PET-OMAD-S (machine-learned potential) run on ScAuCuGa [F-43m, cubic], (110) slab, 4.5 Å film finished: surface energy = 1.2 J/m2
DFT (LDA) run on thallium hexafluoroantimonate [C2/m, monoclinic], (100) slab, 15.3 Å film finished: electron affinity = 4.9 eV
M06-SX run on BaSrMg4 [F-43m, cubic] finished: density of states within about 0.4 eV of the Fermi level = 0.645 states/eV per atom
DFT-HSE06 run on In4Ga2PAs5 [P1, triclinic], Ti at the In position (Ti_In) (site 1 of 4), 1 in 12 (remark: doubtful) finished: calculated widest gap near the Fermi level = 0.932 eV